W2MoSi3Ge3 (space group C2); r2SCAN+D3(BJ)-ATM; enthalpy of mixing ΔH_mix from the C222 end members W2MoSi6 and W2MoGe6 34.20 meV/atom
W2MoSiGe5 (space group C2, No. 5); HSEsol (remark: doubtful: it includes the strain energy of another functional's geometry); enthalpy of mixing ΔH_mix from the C222 end members W2MoSi6 and W2MoGe6 15.29 meV/atom